Computed values

O vacancy near the interface of monoclinic HfO2(001) on amorphous SiO2, 0.2 Å into the monoclinic HfO2 from interface 1, at a site bonded to 2 Hf + 1 Si by HSE06 (remark: one site in one model; this method missed its lab check) -> transition level above valence band of monoclinic HfO2 (0/-1) 5.32 eV, transition level below conduction band of monoclinic HfO2 (0/-1) 0.36 eV, transition level above valence band of amorphous SiO2 (0/-1) 5.86 eV, transition level below conduction band of amorphous SiO2 (0/-1) 1.61 eV, transition level above valence band of monoclinic HfO2 (-1/-2) 5.57 eV, transition level below conduction band of monoclinic HfO2 (-1/-2) 0.11 eV